First-principles data

| crystal | space group | functional | result | measured |
|---|---|---|---|---|
| Cs2KSb | P6_3/mmc, hexagonal | r2SCAN+rVV10 | 5p-projected electron count per Sb site in the occupied bands 4.8; occupied Sb 5p band centre relative to the VBM -0.37 eV | - |
| Tl3VF6 | R-3m | r2SCAN+U shifted to the HSE06 gap | refractive index in the long-wavelength limit 1.73; optical permittivity ε_opt 2.98; refractive index n (λ = 589 nm) 1.75; birefringence in the long-wavelength limit 0.016; refractive-index anisotropy at 589 nm 0.018; Vd 39 | - |
| C2H5N9Te | P2_1/c, monoclinic | r2SCAN+rVV10 | 2p-projected electron count per C site in the occupied bands 3.2; occupied C 2p band centre relative to the VBM -4.43 eV; 1s-projected electron count per H site in the occupied bands 0.7; occupied H 1s band centre relative to the VBM -5.01 eV; 2p-projected electron count per N site in the occupied bands 3.1; occupied N 2p band centre relative to the VBM -4.75 eV | - |
| La4Ir2Ge | I-42d | r²SCAN | ε″ (interband, 3 eV) 14; ε″ (interband, 5 eV) 8.1 | - |
| Ba2AuZn5 | Cmcm, orthorhombic | r²SCAN | real permittivity ε′ at 633 nm -13; imaginary permittivity ε″ at 633 nm 15 | - |
| PbMn5Cl12 | C2/m | HSE | magnitude of the largest Mn magnetic moment within atomic spheres 4.53 μ_B | - |
| ZrTiPd2 | P2_1/m, monoclinic | r²SCAN | K0 145 GPa | - |
| CaY2Ni4In2 | C2/m, monoclinic | r²SCAN | L* 78; CIE 1976 a* coordinate 1; CIE 1976 b* coordinate 0.00; chroma (C*ab) 1 | - |
| Ag2Cr3NbS8 | P1, triclinic | r²SCAN | occupied S 3p band centre relative to the VBM -2.90 eV | - |
| Mg2IrAl3 | R-3m | r²SCAN | 450 nm reflectance 55 %; 550 nm reflectance 63 %; 633 nm reflectance 64 %; 650 nm reflectance 64 % | - |
| Y4C2SeS | P-6m2, hexagonal | HSE | computed electronic band gap 0.57 eV | - |
| Gd3ScO | Pm-3m, cubic | r²SCAN | total magnetic moment per atom 0.00 μB/atom | - |
| Sc3Ni8Ga | R3m, rhombohedral | r²SCAN | 450 nm reflectance 55 %; 550 nm reflectance 56 %; 633 nm reflectance 63 %; 650 nm reflectance 64 % | - |
| cesium hydrogen sulfide | I4/m, tetragonal | r2SCAN+rVV10 | single-crystal elastic constant C16 0.2 GPa | - |
| SrMgAg2Zn2 | P-3m1 | r²SCAN | real permittivity ε′ at 633 nm -13; imaginary permittivity ε″ at 633 nm 11 | - |
| V4Ir5Zn | P4/mmm | r²SCAN | 3d-projected electron count per V site in the occupied bands 3.8; centroid of the occupied V 3d PDOS (EF = 0) -2.39 eV; 5d-projected electron count per Ir site in the occupied bands 8.0; centroid of the occupied Ir 5d PDOS (EF = 0) -3.45 eV; 3d-projected electron count per Zn site in the occupied bands 10; centroid of the occupied Zn 3d PDOS (EF = 0) -7.28 eV | - |
| Tl2InPu3O12 | C2, monoclinic | r2SCAN shifted to the HSE06 gap | refractive index in the long-wavelength limit 2.25; optical permittivity ε_opt 5.08; refractive index n (λ = 589 nm) 2.72; birefringence in the long-wavelength limit 0.249; refractive-index anisotropy at 589 nm 0.973; direct optical absorption onset E_onset at 1 μm⁻¹ 2.14 eV | - |
| FeCo6 | C2/m, monoclinic | r²SCAN | orbital-resolved DOS at EF for Fe 3d (eV⁻¹ per Fe atom) 0.40; orbital-resolved DOS at EF for Co 3d (eV⁻¹ per Co atom) 0.82 | - |
| germanium(II) selenide | R-3m, rhombohedral | r2SCAN+rVV10 shifted to the HSE06 gap | refractive index in the long-wavelength limit 4.18; optical permittivity ε_opt 17.4; refractive index n (λ = 589 nm) 4.24; birefringence in the long-wavelength limit 0.829; refractive-index anisotropy at 589 nm 0.262; direct optical absorption onset E_onset at 1 μm⁻¹ 0.73 eV | GeSe (Pnma): refractive index = 4.25 (at 589 nm) |
| La7AsS5 | Cmcm | r2SCAN+rVV10 | DOS(EF) 0.50 per eV per atom | - |
| LiBe4P3 | R-3m, rhombohedral | r2SCAN shifted to the HSE06 gap | computed offset of the absorption onset above the band gap 1.30 eV; direct optical absorption onset E_onset at 10 μm⁻¹ 2.88 eV; α at 589 nm (direct transitions only) 0.00 per μm; theoretical maximum power conversion efficiency of a 0.5 μm thick solar cell from direct absorption 3.5 % | - |
| MgTiAuZn | F-43m | r²SCAN | DOS(EF) 0.52 per eV per atom | - |
| Ni2Ge3O8 | C2/m | r2SCAN+U | elastic shear modulus 80.1 GPa; Young's modulus 207 GPa; Poisson's ratio ν 0.29; ρ_calc 5.79 g/cm³; bulk modulus B 158 GPa; universal anisotropy 1.3 | - |
| Ca2NiRhO6 | C2/m, monoclinic | HSE | magnitude of the largest Ni magnetic moment within atomic spheres 1.64 μ_B; magnitude of the largest Rh magnetic moment within atomic spheres 1.30 μ_B; magnitude of the largest O magnetic moment within atomic spheres 0.22 μ_B | - |